DFT results

A neutral vacant O site (Va_O) in CsOs2O6 [#141] (36-atom cell) was studied in PW91, where its density of states within about 0.4 eV of the Fermi level equals 0.554 states/eV per atom.

FePtPdNi [#47] was studied in DFT (PBE), where its density of states within about 0.4 eV of the Fermi level equals 0.951 states/eV per atom, its spin polarisation near the Fermi level equals -53.83 % and its largest spin moment on one atom equals 3.185 μB.

Within DFT-LDA, W incorporated on the Cr sublattice (W_Cr) in CrFeAl2 [#123] (1 in 8) is found to have a density of states within about 0.4 eV of the Fermi level of 0.903 states/eV per atom, a spin polarisation near the Fermi level of 1.31 % and a largest spin moment on one atom of 2.175 μB.

Within DFT (PBEsol), Fe2MoNi2 [#12] is found to have a density of states within about 0.4 eV of the Fermi level of 1.049 states/eV per atom, a spin polarisation near the Fermi level of -21.62 % and a largest spin moment on one atom of 2.307 μB.

Zn substituting for Ge (next to 2 Ir and 2 Pd) in La2Pd3IrGe4 [P4mm] (25% Zn) was studied in DFT (PBE), where its density of states within about 0.4 eV of the Fermi level equals 0.635 states/eV per atom.

A neutral Au antisite on the Cu site (Au_Cu) (11-fold site) in Au3Cu3Sn2 [#38] (32-atom cell) was studied in DFT-LDA, where its density of states within about 0.4 eV of the Fermi level equals 0.292 states/eV per atom.

Within DFT (PBE), Ti substituting for W in W2C [P-31m] (16.7% Ti) is found to have a density of states within about 0.4 eV of the Fermi level of 0.444 states/eV per atom.

MnCoP [#189] was studied in DFT (PBE) (remark: doubtful: the average over energy may be far from the value at the Fermi level itself, and can even change the other way), where its density of states within about 0.4 eV of the Fermi level equals 0.658 states/eV per atom and its spin polarisation near the Fermi level equals -26.15 %.

Within DFT (PBEsol), As incorporated on the Ge sublattice (As_Ge) in Si4GeC3 [#215] (1 in 4) is found to have a density of states within about 0.4 eV of the Fermi level of 0.048 states/eV per atom.

Within rSCAN, Hf3CN2 [P2/m] is found to have a density of states within about 0.4 eV of the Fermi level of 0.244 states/eV per atom.

Cl incorporated on the O sublattice (Cl_O) (next to 1 W) in K2TiWO6 [#38] (1 in 18) was studied in revPBE, where its density of states within about 0.4 eV of the Fermi level equals 0.036 states/eV per atom.

Within DFT (PBE), Bi incorporated on the Nb sublattice (Bi_Nb) (site 1 of 3) in TaNb6C7 [#166] (5.56% Bi) is found to have a density of states within about 0.4 eV of the Fermi level of 0.344 states/eV per atom.

Pb2Si2GeC3 [#42] was studied in optB88-vdW, where its density of states within about 0.4 eV of the Fermi level equals 0.300 states/eV per atom.

A neutral N vacancy in TaNbN2 [P-6m2] (36-atom cell) was studied in DFT (PBEsol), where its density of states within about 0.4 eV of the Fermi level equals 0.194 states/eV per atom.

4H-NbSe2 [P-6m2] was studied in LDA+SOC, where its density of states within about 0.4 eV of the Fermi level equals 0.743 states/eV per atom.

A neutral vacant N site (Va_N) (next to 6 Zr) in ScZr2CN2 [#156] (24-atom cell) was studied in DFT (PBEsol), where its density of states within about 0.4 eV of the Fermi level equals 0.221 states/eV per atom.

Within DFT (PBEsol), Li6CdZn [R-3m] is found to have a density of states within about 0.4 eV of the Fermi level of 0.423 states/eV per atom.

C incorporated on the B sublattice (C_B) in yttrium hexaboride (YB6) [#221] (16.7% C) was studied in DFT-LDA, where its density of states within about 0.4 eV of the Fermi level equals 0.232 states/eV per atom.

Al substituting for Si (next to 4 C) in Si2CGe [P-4m2] (25% Al) was studied in DFT (PBEsol), where its density of states within about 0.4 eV of the Fermi level equals 0.153 states/eV per atom.

Within DFT-LDA, Ti5Al2C3 [R-3m] is found to have a density of states within about 0.4 eV of the Fermi level of 0.347 states/eV per atom.

N incorporated on the C sublattice (N_C) in zirconium carbosulfide MAX phase (1 in 8) was studied in DFT-LDA, where its density of states within about 0.4 eV of the Fermi level equals 0.236 states/eV per atom.

Within PW91, I substituting for Te in PdTeSe [P3m1] (16.7% I) is found to have a density of states within about 0.4 eV of the Fermi level of 0.462 states/eV per atom.

PtCu4 [#71] was studied in DFT (PBEsol), where its density of states within about 0.4 eV of the Fermi level equals 0.382 states/eV per atom.

A15 niobium-tin [#223] was studied in DFT (PBEsol) (remark: doubtful), where its density of states within about 0.4 eV of the Fermi level equals 1.056 states/eV per atom.